Calculations on a zirconium substitutional on tantalum (site 1 of 2) in Ta3V2CN4 (No. 187) (1-in-12 replacement) with HSEsol+SOC yield a DOS near EF (about ±0.4 eV) of 0.344 states/eV per atom.

With PBEsol, we obtain for TiSb4 (No. 65) a DOS near EF (about ±0.4 eV) of 0.739 states/eV per atom and a largest normal-mode wavenumber at the simulation cell's Brillouin-zone center of 203.7 cm-1.

With PBEsol, we obtain for Ni substituting for Li in β-LiPb (Pm-3m) (6.25% Ni) a DOS near EF (about ±0.4 eV) of 0.372 states/eV per atom.

With r2SCAN, we obtain for SrMgPd2Ga (I-4m2) a DOS near EF (about ±0.4 eV) of 0.437 states/eV per atom.

Calculations on a lutetium substitutional on lanthanum in T′-La2CuO4 (1-in-10 replacement) with r2SCAN+D3(BJ)-ATM+SOC yield a DOS near EF (about ±0.4 eV) of 0.141 states/eV per atom.

Calculations on a magnesium substitutional on zinc in Cu2ZnAl2 (No. 13) (1-in-6 replacement) with HSE06 yield a DOS near EF (about ±0.4 eV) of 0.197 states/eV per atom.

With LDA, we obtain for Sc2PtPd (No. 225) a DOS near EF (about ±0.4 eV) of 0.700 states/eV per atom.

With r2SCAN, we obtain for a neutral Ta vacancy in TiTaGe (I4/mmm) (30-atom cell) a DOS near EF (about ±0.4 eV) of 0.644 states/eV per atom.

Calculations on a cadmium substitutional on indium in Ni3AuInBi (No. 156) (1-in-6 replacement) with r2SCAN yield a DOS near EF (about ±0.4 eV) of 0.567 states/eV per atom.

Calculations on TaW8Mo3 (No. 12) with HSE06 yield a DOS near EF (about ±0.4 eV) of 0.352 states/eV per atom.

With PBEsol, we obtain for a gallium substitutional on niobium in Nb3S4 (No. 176) (1-in-12 replacement) a DOS near EF (about ±0.4 eV) of 0.386 states/eV per atom.

With HSE06, we obtain for YRuAl11 (No. 2) a DOS near EF (about ±0.4 eV) of 0.344 states/eV per atom.

Calculations on an oxygen substitutional on selenium in pyrite-type PdSe2 (1-in-16 replacement) with BEEF-vdW yield a DOS near EF (about ±0.4 eV) of 0.593 states/eV per atom.

With HSE06, we obtain for PdPt9Al6 (No. 8) (closely spaced impurity pair) a DOS near EF (about ±0.4 eV) of 0.234 states/eV per atom.

With r2SCAN, we obtain for P substituting for C (site 3 of 8) in TaNbC2 (R3m) (4.17% P) a DOS near EF (about ±0.4 eV) of 0.331 states/eV per atom.

With WC, we obtain for a sulfur substitutional on tellurium (site 2 of 2) in ScTe (No. 194) (25% S doping) (remark: doubtful: the average over energy may be far from the value at the Fermi level itself, and can even change the other way) a DOS near EF (about ±0.4 eV) of 0.733 states/eV per atom.

With LDA, we obtain for a neutral native nitrogen interstitial in Y4GaN3 (No. 194) (supercell of 48 atoms) a DOS near EF (about ±0.4 eV) of 0.288 states/eV per atom.

Calculations on the neutral platinum vacancy (site 2 of 5) in Pt5Se7Te3 (No. 156) (supercell of 45 atoms) with BEEF-vdW yield a DOS near EF (about ±0.4 eV) of 0.321 states/eV per atom.

Calculations on the neutral cobalt vacancy in Sr2CoAuN (No. 123) (supercell of 30 atoms) with PBEsol yield a DOS near EF (about ±0.4 eV) of 0.444 states/eV per atom, an electron spin polarization in an energy window around EF of -4.06 %, a M_tot per cell of 1.182 Bohr magnetons and a largest local magnetic moment (spin contribution) of 0.597 Bohr magnetons.

With HSE06, we obtain for Ti2V3Ir (No. 166) a DOS near EF (about ±0.4 eV) of 0.365 states/eV per atom.

With TM, we obtain for a manganese substitutional on iridium (site 1 of 3) in La2TiIr4Ge3 (No. 21) (1-in-12 replacement) a DOS near EF (about ±0.4 eV) of 0.699 states/eV per atom, an electron spin polarization in an energy window around EF of -2.88 %, a M_tot per cell of 2.501 Bohr magnetons and a largest local magnetic moment (spin contribution) of 2.848 Bohr magnetons.

Calculations on the neutral nitrogen vacancy in NaCl-type NpN (supercell of 32 atoms) with PBEsol+D4 yield a DOS near EF (about ±0.4 eV) of 1.979 states/eV per atom, an electron spin polarization in an energy window around EF of 68.41 %, a M_tot per cell of 43.63 Bohr magnetons and a largest local magnetic moment (spin contribution) of 2.370 Bohr magnetons.

With AM05, we obtain for a tantalum substitutional on iron in alpha-FeSi2 (1-in-8 replacement) a DOS near EF (about ±0.4 eV) of 0.489 states/eV per atom.

With LDA, we obtain for a neutral oxygen interstitial defect in AgNiTe2 (No. 166) (supercell of 28 atoms) a DOS near EF (about ±0.4 eV) of 0.542 states/eV per atom.

With PBEsol, we obtain for a titanium substitutional on indium in In6GaN7 (No. 148) (1-in-12 replacement) a DOS near EF (about ±0.4 eV) of 0.165 states/eV per atom.

Calculations on a niobium substitutional on platinum (site 3 of 3) in tetragonal Pt3Al (No. 127) (1-in-24 replacement) with r2SCAN yield a DOS near EF (about ±0.4 eV) of 0.418 states/eV per atom.

Calculations on an iron substitutional on gallium (site 1 of 2) in GaAl2N2As (No. 1) (1-in-8 replacement) with TM yield a DOS near EF (about ±0.4 eV) of 0.077 states/eV per atom, an electron spin polarization in an energy window around EF of -14.50 %, a M_tot per cell of 3.589 Bohr magnetons and a largest local magnetic moment (spin contribution) of 3.213 Bohr magnetons.

Calculations on Ba4ScPb3O12 (No. 229) with HSE06 yield a DOS near EF (about ±0.4 eV) of 0.483 states/eV per atom.

Calculations on PdBiTe (No. 198) with r2SCAN+rVV10 yield a DOS near EF (about ±0.4 eV) of 0.425 states/eV per atom.

With HSE06, we obtain for the neutral tantalum vacancy in Ti3TaWC5 (No. 160) (supercell of 40 atoms) a DOS near EF (about ±0.4 eV) of 0.185 states/eV per atom.

Calculations on Ga substituting for Zn in Y3ZnN (Pnma) (1 in 8) with HSE06 (remark: doubtful: the average over energy may be far from the value at the Fermi level itself, and can even change the other way) yield a DOS near EF (about ±0.4 eV) of 0.241 states/eV per atom.

With PBEsol, we obtain for ZrTiPt2Pd4 (No. 123) (remark: doubtful: the average over energy may be far from the value at the Fermi level itself, and can even change the other way) a DOS near EF (about ±0.4 eV) of 0.547 states/eV per atom.